DFT results

Within LC-ωPBE-D3(BJ)/SMD//B3LYP-D4, aqueous-phase hydrolytic cleavage of the Ge–Cl bond of Ge(OH)<sub>3</sub>-Cl with H<sub>3</sub>O⁺ as the acid (plus 3 explicit H2O, etchant conc. 1 M, proceeding associatively) (remark: this method missed its lab check; the change with temperature is unreliable; probably too high, as the hydronium must stay beside the bond) is found to have a log10 k (Eyring, per bond, k in s⁻¹, 80 °C, 1 M etchant) of -1.2 and a log10 k (Eyring, per bond, k in s⁻¹, 160 °C, 1 M etchant) of -0.7.
Si–O bond scission by aqueous HF in the presence of H<sub>3</sub>O⁺ for the SiH(OH)<sub>2</sub>–OSiH<sub>3</sub> cluster model of hydrogen silsesquioxane (HSQ) (3 additional explicit water molecules, 1 M preassociated etchant, associative pathway) was studied in ωB97M-V/C-PCM//B3LYP-D4 (remark: this method missed its lab check; the change with temperature is unreliable), where its log10 of the Eyring rate constant per bond (s⁻¹) at 80 °C and 1 M preassociated etchant equals 1.4.
Within LC-ωPBE-D3(BJ)/SMD//B3LYP-D4, Y-O bond breaking by H2O in the water-solvated Y(OH)<sub>2</sub>(H<sub>2</sub>O)-OY(OH)<sub>2</sub>(H<sub>2</sub>O) cluster model of Y<sub>2</sub>O<sub>3</sub> (neat H₂O, hydrolytic route, 3 added explicit H₂O) (remark: this method missed its lab check; the change with temperature is unreliable; rough, as its top isn't a saddle; the metal has fewer neighbors than in many solids, so may react far more easily than its film; the metal may hold too few waters; ωB97M-V's barriers on metals are below measured ones; forms with a further bridge, which can be much lower, were left out) is found to have a decadic logarithm of the Eyring–Polanyi rate per bond in s⁻¹ at 80 °C in neat water of 7.6 and a decadic logarithm of the Eyring–Polanyi rate per bond in s⁻¹ at 160 °C in neat water of 8.6.
the aqueous cleavage of the Si-O bond of Si(OH)2-O in the ring Si(OH)2O(SiH2O) (a cluster model of strained SiO2) by HF with H3O⁺ (3 additional explicit water molecules, 1 M preassociated etchant, associative pathway) was studied in DLPNO-CCSD(T)/CBS//B3LYP-D4 plus ωB97M-V/SMD solvation (remark: this method missed its lab check; the change with temperature is unreliable), where its log10 of the Eyring rate constant per bond (s⁻¹) at 80 °C and 1 M preassociated etchant equals 5.0.
the attack of water on silicon (modeled by the Si(SiH<sub>3</sub>)<sub>3</sub>-H cluster), aided by HF(aq), with rupture of the Si–H bond (plus 3 explicit H2O, etchant conc. 1 M, proceeding associatively) was studied in ωB97M-V/C-PCM//B3LYP-D4 (remark: this method missed its lab check; the change with temperature is unreliable), where its log10 k (Eyring, per bond, k in s⁻¹, 80 °C, 1 M etchant) equals -11.3.
F⁻-induced scission of the Ge-H bond of GeH(GeH<sub>3</sub>)<sub>2</sub>-H (a Ge model cluster) in water (extra explicit H2O: 6, etchant: 1 mol/L, pathway: direct, no adduct) was studied in ωB97M-V/C-PCM//B3LYP-D4 (remark: this method missed its lab check; the change with temperature is unreliable; ωB97M-V's barriers for Ge and SiGe are far above those from measured etch rates), where its log10 k (Eyring, per bond, k in s⁻¹, 80 °C, 1 M etchant) equals -13.4.
the aqueous cleavage of the Ge-O bond of Ge(OH)3-OGeH3 (a cluster model of GeO2) by H2O2 (keeping its O-O bond) (3 further explicit waters, etchant at 1 mol/L, associative path) was studied in PBE0-D3(BJ)/SMD//B3LYP-D4 (remark: this method missed its lab check; the change with temperature is unreliable), where its log10 k (Eyring, per bond, k in s⁻¹, 80 °C, 1 M etchant) equals 3.2.
Within DLPNO-CCSD(T)/CBS//B3LYP-D4 plus ωB97M-V/SMD solvation, the aqueous cleavage of the Si-O bond of Si(OH)3-OCH3 (a cluster model of deposited SiO2) by HF (plus 3 explicit H2O, etchant conc. 1 M, proceeding associatively) (remark: this method missed its lab check; the change with temperature is unreliable) is found to have a log10 k (Eyring, per bond, k in s⁻¹, 80 °C, 1 M etchant) of 0.6.
the aqueous cleavage of the Ge-Ge bond of Ge(GeH3)(OH)2-GeH3 (a cluster model of germanium) by F⁻ with NH4⁺ (3 further explicit waters, etchant at 1 mol/L, its parts already together, associative path) was studied in PBE0-D3(BJ)/SMD//B3LYP-D4 (remark: this method missed its lab check; the change with temperature is unreliable; ωB97M-V's barriers for Ge and SiGe are far above those from measured etch rates), where its log10 of the Eyring rate constant per bond (s⁻¹) at 80 °C and 1 M preassociated etchant equals -5.2.
Si(OH)F<sub>2</sub>–OSiH<sub>3</sub> + H2O (aqueous Si–O cleavage assisted by H<sub>2</sub>SO<sub>4</sub>, SiO<sub>2</sub> cluster model) (3 additional explicit water molecules, 1 M preassociated etchant, associative pathway) was studied in PBE0-D3(BJ)/SMD//B3LYP-D4 (remark: this method missed its lab check; the change with temperature is unreliable), where its log10 of the Eyring rate constant per bond (s⁻¹) at 80 °C and 1 M preassociated etchant equals 3.0 and its log10 of the Eyring rate constant per bond (s⁻¹) at 160 °C and 1 M preassociated etchant equals 3.0.
Si-O bond breaking by H2O in the water-solvated Si(OH)F<sub>2</sub>-OSi(OH)<sub>3</sub> cluster model of SiO<sub>2</sub> (associative pathway in pure water, 3 extra explicit H2O) was studied in PBE0-D3(BJ)/SMD//B3LYP-D4 (remark: this method missed its lab check; the change with temperature is unreliable), where its decadic logarithm of the Eyring–Polanyi rate per bond in s⁻¹ at 80 °C in neat water equals 5.3 and its decadic logarithm of the Eyring–Polanyi rate per bond in s⁻¹ at 160 °C in neat water equals 5.2.
the aqueous cleavage of the Hf-O bond of Hf(OH)3-OY(OH)2(H2O) (a cluster model of doped or mixed HfO2) by HCl (via initial addition of the incoming ligand to the metal, 1 M etchant as a preformed complex, 3 added explicit waters) was studied in LC-ωPBE-D3(BJ)/SMD//B3LYP-D4 (remark: this method missed its lab check; the change with temperature is unreliable; the metal has fewer neighbors than in many solids, so may react far more easily than its film; the metal may hold too few waters; ωB97M-V's barriers on metals are below measured ones; forms with a further bridge, which can be much lower, were left out), where its log10 of the Eyring rate constant per bond (s⁻¹) at 80 °C and 1 M preassociated etchant equals 1.5.
the silicon nitride wet-etch step in which H2O cleaves the Si-N bond of the model cluster Si(NH<sub>2</sub>)<sub>2</sub>F-NHSiH<sub>3</sub> in aqueous solution (no further explicit waters, etchant at 1 mol/L, associative path) was studied in PBE0-D3(BJ)/SMD//B3LYP-D4 (remark: this method missed its lab check; the change with temperature is unreliable; probably overstates the barrier, as another protonated group would leave first; ωB97M-V's Si-N barriers are far below those from measured etch rates), where its decadic logarithm of the Eyring–Polanyi rate per bond in s⁻¹ at 80 °C in neat water equals -2.9 and its decadic logarithm of the Eyring–Polanyi rate per bond in s⁻¹ at 160 °C in neat water equals 0.0.
HF<sub>2</sub>⁻ attack on Si(OSiH<sub>3</sub>)<sub>2</sub>(SiH<sub>3</sub>)–H (molecular model of native silicon oxide) in water with rupture of the Si–H bond (plus 3 explicit H2O, etchant conc. 1 M, proceeding associatively) was studied in ωB97M-V/C-PCM//B3LYP-D4 (remark: this method missed its lab check; the change with temperature is unreliable; a lower path may exist), where its log10 k (Eyring, per bond, k in s⁻¹, 80 °C, 1 M etchant) equals -4.0.
Within LC-ωPBE-D3(BJ)/SMD//B3LYP-D4, the aqueous cleavage of the Si-N bond of Si(NHSiH3)3-NH2 (a cluster model of silicon nitride) by HCl (3 further explicit waters, etchant at 1 mol/L, its parts already together, associative path) (remark: this method missed its lab check; the change with temperature is unreliable; ωB97M-V's Si-N barriers are far below those from measured etch rates) is found to have a log10 of the Eyring rate constant per bond (s⁻¹) at 80 °C and 1 M preassociated etchant of 3.9.
Si–Si bond breaking by H<sub>3</sub>PO<sub>4</sub> attack on Si(SiH<sub>3</sub>)F<sub>2</sub>-SiH<sub>3</sub> in water (cluster model for Si) (plus 3 explicit H2O, etchant conc. 1 M, proceeding associatively) was studied in ωB97M-V/C-PCM//B3LYP-D4 (remark: this method missed its lab check; the change with temperature is unreliable), where its log10 k (Eyring, per bond, k in s⁻¹, 80 °C, 1 M etchant) equals -4.1 and its log10 k (Eyring, per bond, k in s⁻¹, 160 °C, 1 M etchant) equals -2.9.
the SiHF-Si + HO<sub>2</sub>⁻ reaction (aqueous Si-Si oxidation, Si(100) modeled as an edge of the H-terminated Si10 cage) (reactants plus 3 explicit H2O, etchant conc. 1 M, multistep oxidative route) was studied in PBE0-D3(BJ)/SMD//B3LYP-D4 (remark: this method missed its lab check; the change with temperature is unreliable), where its log10 k (Eyring, per bond, k in s⁻¹, 80 °C, 1 M etchant) equals 7.5.
the aqueous cleavage of the Si-P bond of SiH2(OH)-PH2 (a cluster model of phosphorus-doped silicon) by water (associative pathway in pure water, 3 extra explicit H2O) was studied in LC-ωPBE-D3(BJ)/SMD//B3LYP-D4 (remark: this method missed its lab check; the change with temperature is unreliable), where its decadic logarithm of the Eyring–Polanyi rate per bond in s⁻¹ at 80 °C in neat water equals -2.6 and its decadic logarithm of the Eyring–Polanyi rate per bond in s⁻¹ at 160 °C in neat water equals -1.1.
Within r2SCAN-D4/SMD//B3LYP-D4, the aqueous oxidation of the Ga-P bond of Ga(OH)2(H2O)-PH2 (a cluster model of GaP) by HO2⁻ (3 further explicit waters, etchant at 1 mol/L, multistep oxidation) (remark: this method missed its lab check; the change with temperature is unreliable; B3LYP-D4 and ωB97M-V disagree, so the saddle may be misplaced; the metal has fewer neighbors than in many solids, so may react far more easily than its film; the metal may hold too few waters; ωB97M-V's barriers on metals are below measured ones) is found to have a log10 k (Eyring, per bond, k in s⁻¹, 80 °C, 1 M etchant) of 4.6.
Within LC-ωPBE-D3(BJ)/SMD//B3LYP-D4, the silicon nitride wet-etch step in which H2O cleaves the Si-N bond of the model cluster Si(OH)<sub>3</sub>-N(SiH<sub>3</sub>)<sub>2</sub> in aqueous solution (associative pathway in pure water, 3 extra explicit H2O) (remark: this method missed its lab check; the change with temperature is unreliable; ωB97M-V's Si-N barriers are far below those from measured etch rates) is found to have a decadic logarithm of the Eyring–Polanyi rate per bond in s⁻¹ at 80 °C in neat water of -3.3 and a decadic logarithm of the Eyring–Polanyi rate per bond in s⁻¹ at 160 °C in neat water of -2.3.
the cleavage of the Hf–O bond by aqueous Cl⁻ in the Hf(OH)<sub>3</sub>-OHf(OH)<sub>3</sub> cluster model of HfO<sub>2</sub> (plus 3 explicit H2O, etchant conc. 1 M, route beginning with attachment of the incoming group to the metal) was studied in LC-ωPBE-D3(BJ)/SMD//B3LYP-D4 (remark: this method missed its lab check; the change with temperature is unreliable; the metal has fewer neighbors than in many solids, so may react far more easily than its film; the metal may hold too few waters; ωB97M-V's barriers on metals are below measured ones; forms with a further bridge, which can be much lower, were left out), where its log10 k (Eyring, per bond, k in s⁻¹, 80 °C, 1 M etchant) equals 3.1.
Within ωB97M-V/C-PCM//B3LYP-D4, Si–Si bond rupture in aqueous medium with H<sub>2</sub>F<sub>3</sub>⁻ as the etching species (silicon represented by the cluster Si(SiH<sub>3</sub>)(OH)<sub>2</sub>–SiH<sub>3</sub>) (plus 3 explicit H2O, etchant conc. 1 M, proceeding associatively) (remark: this method missed its lab check; the change with temperature is unreliable) is found to have a log10 k (Eyring, per bond, k in s⁻¹, 80 °C, 1 M etchant) of 3.6.
the aqueous cleavage of the In-O bond of In(OH)2(H2O)-OIn(OH)2(H2O) (a cluster model of In2O3) by Cl⁻ (3 further explicit waters, etchant at 1 mol/L, a path on which the metal first binds the new group) was studied in ωB97M-V/C-PCM//B3LYP-D4 (remark: this method missed its lab check; the change with temperature is unreliable; the metal has fewer neighbors than in many solids, so may react far more easily than its film; the metal may hold too few waters; ωB97M-V's barriers on metals are below measured ones; forms with a further bridge, which can be much lower, were left out), where its log10 k (Eyring, per bond, k in s⁻¹, 80 °C, 1 M etchant) equals 4.6.
the aqueous cleavage of the Si-N bond of Si(OPO(OH)2)(OH)2-NHSiH3 (a cluster model of nitride in phosphoric acid) by OH⁻ (plus 3 explicit H2O, etchant conc. 1 M, proceeding associatively) was studied in r2SCAN-D4/SMD//B3LYP-D4 (remark: this method missed its lab check; the change with temperature is unreliable; ωB97M-V's Si-N barriers are far below those from measured etch rates), where its log10 k (Eyring, per bond, k in s⁻¹, 80 °C, 1 M etchant) equals 4.1.
Within r2SCAN-D4/SMD//B3LYP-D4, the splitting of WO<sub>2</sub>(OH)-OWO<sub>2</sub>OH (model cluster for WO<sub>3</sub>) at its W–O bond by the HF<sub>2</sub>⁻ anion together with the NH<sub>4</sub>⁺ cation in aqueous medium (via initial addition of the incoming ligand to the metal, 1 M etchant as a preformed complex, 3 added explicit waters) (remark: this method missed its lab check; the change with temperature is unreliable; the metal has fewer neighbors than in many solids, so may react far more easily than its film; the metal may hold too few waters; ωB97M-V's barriers on metals are below measured ones; forms with a further bridge, which can be much lower, were left out) is found to have a log10 of the Eyring rate constant per bond (s⁻¹) at 80 °C and 1 M preassociated etchant of 5.6.
the aqueous etch step in which water breaks the Si-H bond of SiGe (modeled as the cluster Si(GeH<sub>3</sub>)(SiH<sub>3</sub>)<sub>2</sub>-H) (associative pathway in pure water, 3 extra explicit H2O) was studied in LC-ωPBE-D3(BJ)/SMD//B3LYP-D4 (remark: this method missed its lab check; the change with temperature is unreliable), where its decadic logarithm of the Eyring–Polanyi rate per bond in s⁻¹ at 80 °C in neat water equals -9.7 and its decadic logarithm of the Eyring–Polanyi rate per bond in s⁻¹ at 160 °C in neat water equals -7.1.
the aqueous cleavage of the Si-O bond of Si(OH)-O at a bridgehead of the cage Si(OSiH2O)3SiH (a cluster model of SiO2) by F⁻ (3 further explicit waters, etchant at 1 mol/L, associative path) was studied in r2SCAN-D4/SMD//B3LYP-D4 (remark: this method missed its lab check; the change with temperature is unreliable), where its log10 k (Eyring, per bond, k in s⁻¹, 80 °C, 1 M etchant) equals 4.0.
Within r2SCAN-D4/SMD//B3LYP-D4, the Ge-Si oxidation reaction of GeH(GeH<sub>3</sub>)(SiH<sub>3</sub>)-SiH<sub>3</sub> (a molecular model of SiGe) with aqueous peroxyacetic acid (+3 explicit H2O, 1 M etchant, 1-step oxidation) (remark: this method missed its lab check; the change with temperature is unreliable; ωB97M-V's barriers for Ge and SiGe are far above those from measured etch rates) is found to have a log10 k (Eyring, per bond, k in s⁻¹, 80 °C, 1 M etchant) of 0.9.
the aqueous cleavage of the Si-Si bond of SiH(OH)-SiH2 in the ring SiH(OH)(SiH2)4 (a cluster model of amorphous silicon) by F⁻ (plus 3 explicit H2O, etchant conc. 1 M, proceeding associatively) was studied in r2SCAN-D4/SMD//B3LYP-D4 (remark: this method missed its lab check; the change with temperature is unreliable), where its log10 k (Eyring, per bond, k in s⁻¹, 80 °C, 1 M etchant) equals 5.5.
Within LC-ωPBE-D3(BJ)/SMD//B3LYP-D4, the aqueous cleavage of the B-N bond of B(OH)2-NHSiH3 (a cluster model of SiBN) by HF (3 further explicit waters, etchant at 1 mol/L, associative path) (remark: this method missed its lab check; the change with temperature is unreliable) is found to have a log10 k (Eyring, per bond, k in s⁻¹, 80 °C, 1 M etchant) of 0.7.
Within DLPNO-CCSD(T)/CBS//B3LYP-D4 plus ωB97M-V/SMD solvation, the cleavage of the Si–N bond by aqueous OH⁻ in the Si(CH<sub>3</sub>)(OH)<sub>2</sub>-NHSiH<sub>3</sub> cluster model of SiCN (plus 3 explicit H2O, etchant conc. 1 M, proceeding associatively) (remark: this method missed its lab check; the change with temperature is unreliable; ωB97M-V's Si-N barriers are far below those from measured etch rates) is found to have a log10 k (Eyring, per bond, k in s⁻¹, 80 °C, 1 M etchant) of 0.6.
the silicon nitride wet-etch step in which H2O cleaves the Si-N bond of the model cluster Si(NH<sub>2</sub>)(OH)<sub>2</sub>-N(SiH<sub>3</sub>)<sub>2</sub> in aqueous solution (associative pathway in pure water, 3 extra explicit H2O) was studied in PBE0-D3(BJ)/SMD//B3LYP-D4 (remark: this method missed its lab check; the change with temperature is unreliable; ωB97M-V's Si-N barriers are far below those from measured etch rates), where its decadic logarithm of the Eyring–Polanyi rate per bond in s⁻¹ at 80 °C in neat water equals 3.4 and its decadic logarithm of the Eyring–Polanyi rate per bond in s⁻¹ at 160 °C in neat water equals 3.3.